{"formula": "ZnSiAs2 (zinc silicon arsenide)", "sg": "R3m, rhombohedral", "xc": "r2SCAN+rVV10", "shear elastic modulus [GPa]": 36, "tensile modulus [GPa]": 92}
{"formula": "Pt2Ga2O7", "sg": "P2/m", "xc": "r2SCAN meta-GGA", "shear elastic modulus [GPa]": 77, "tensile modulus [GPa]": 205}
{"formula": "WMo2Tc3Al", "sg": "P42/mmc", "xc": "r2SCAN meta-GGA", "shear elastic modulus [GPa]": 116, "tensile modulus [GPa]": 305}
{"formula": "PdRhNaSb", "sg": "P4/nmm, tetragonal", "xc": "DFT (PBEsol)", "shear elastic modulus [GPa]": 40, "tensile modulus [GPa]": 108}
{"formula": "ReB", "sg": "P-6m2, hexagonal", "xc": "r2SCAN meta-GGA", "shear elastic modulus [GPa]": 246, "tensile modulus [GPa]": 602}
{"formula": "CuLi5O3", "sg": "Imm2, orthorhombic", "xc": "r2SCAN+U", "shear elastic modulus [GPa]": 56, "tensile modulus [GPa]": 141}
{"formula": "NiBe2O3", "sg": "Cmc2_1, orthorhombic", "xc": "r2SCAN meta-GGA", "shear elastic modulus [GPa]": 99, "tensile modulus [GPa]": 254}
{"formula": "AuBa2P", "sg": "Fm-3m, cubic", "xc": "r2SCAN meta-GGA", "shear elastic modulus [GPa]": 23, "tensile modulus [GPa]": 59}
{"formula": "GaK7SbP", "sg": "C2/m, monoclinic", "xc": "r2SCAN meta-GGA", "shear elastic modulus [GPa]": 3, "tensile modulus [GPa]": 7}
{"formula": "Li3CoTa2O8", "sg": "C2/m", "xc": "r2SCAN+rVV10", "shear elastic modulus [GPa]": 59, "tensile modulus [GPa]": 150}
{"formula": "Y2Ag6O2Br7Cl", "sg": "P4mm", "xc": "r2SCAN meta-GGA", "shear elastic modulus [GPa]": 14, "tensile modulus [GPa]": 38}
{"formula": "ZrLiSe2", "sg": "P6_3/mmc, hexagonal", "xc": "r2SCAN meta-GGA", "shear elastic modulus [GPa]": 40, "tensile modulus [GPa]": 98}
{"formula": "MoSi2CN3", "sg": "R3m", "xc": "r2SCAN meta-GGA", "shear elastic modulus [GPa]": 62, "tensile modulus [GPa]": 154}
{"formula": "ZrMgSc2B4N2", "sg": "R-3m, rhombohedral", "xc": "r2SCAN meta-GGA", "shear elastic modulus [GPa]": 161, "tensile modulus [GPa]": 375}
{"formula": "Pd4Mg3YGeSb3", "sg": "P-43m, cubic", "xc": "r2SCAN+rVV10", "shear elastic modulus [GPa]": 33, "tensile modulus [GPa]": 89}
{"formula": "InPb2TlSe4", "sg": "C2/m, monoclinic", "xc": "r2SCAN meta-GGA", "shear elastic modulus [GPa]": 17, "tensile modulus [GPa]": 43}
{"formula": "V3FeO8", "sg": "Amm2, orthorhombic", "xc": "r2SCAN+U", "shear elastic modulus [GPa]": 89, "tensile modulus [GPa]": 227}
{"formula": "SrCo2Al9", "sg": "I41/amd", "xc": "r2SCAN meta-GGA", "shear elastic modulus [GPa]": 62, "tensile modulus [GPa]": 154}
{"formula": "HfBa4As4", "sg": "P-43n, cubic", "xc": "r2SCAN+rVV10", "shear elastic modulus [GPa]": 18, "tensile modulus [GPa]": 48}
{"formula": "VBe4S5", "sg": "P3m1, trigonal", "xc": "r2SCAN+rVV10", "shear elastic modulus [GPa]": 59, "tensile modulus [GPa]": 146}
{"formula": "Gd2Po2O7", "sg": "Fd-3m, cubic", "xc": "r2SCAN meta-GGA", "shear elastic modulus [GPa]": 70, "tensile modulus [GPa]": 182}
{"formula": "GaSiAsSe", "sg": "P63mc", "xc": "r2SCAN+rVV10", "shear elastic modulus [GPa]": 23, "tensile modulus [GPa]": 56}
{"formula": "monoclinic iron phosphate", "sg": "P2_1/c, monoclinic", "xc": "r2SCAN+U", "shear elastic modulus [GPa]": 31, "tensile modulus [GPa]": 79}
{"formula": "Ba2Re2O9", "sg": "Pnma", "xc": "r2SCAN meta-GGA", "shear elastic modulus [GPa]": 16, "tensile modulus [GPa]": 40}
{"formula": "Sc15ZnN16", "sg": "Im-3m, cubic", "xc": "r2SCAN meta-GGA", "shear elastic modulus [GPa]": 146, "tensile modulus [GPa]": 356}
{"formula": "LiGe3Te4", "sg": "Pm-3m", "xc": "r2SCAN+rVV10", "shear elastic modulus [GPa]": 20, "tensile modulus [GPa]": 54}
{"formula": "TiSb2O5", "sg": "C2/c, monoclinic", "xc": "r2SCAN+rVV10", "shear elastic modulus [GPa]": 28, "tensile modulus [GPa]": 69}
{"formula": "Ag2ZnTiSe4", "sg": "I-42m", "xc": "r2SCAN meta-GGA", "shear elastic modulus [GPa]": 12, "tensile modulus [GPa]": 33}
{"formula": "Al3InAg4K8As8", "sg": "P222, orthorhombic", "xc": "r2SCAN+rVV10", "shear elastic modulus [GPa]": 18, "tensile modulus [GPa]": 45}
{"formula": "NaIn5Te8", "sg": "I-4m2", "xc": "r2SCAN+rVV10", "shear elastic modulus [GPa]": 9, "tensile modulus [GPa]": 24}
{"formula": "Mg5Bi2Sb8", "sg": "I4122", "xc": "r2SCAN+rVV10", "shear elastic modulus [GPa]": 14, "tensile modulus [GPa]": 36}
{"formula": "antipolar orthorhombic zirconia", "xc": "r2SCAN meta-GGA", "shear elastic modulus [GPa]": 112, "tensile modulus [GPa]": 288, "experimental value": "ZrO2 (baddeleyite, P21/c): shear modulus = 97 GPa; ZrO2 (phase not stated): Young's modulus = 210 GPa (approximate)"}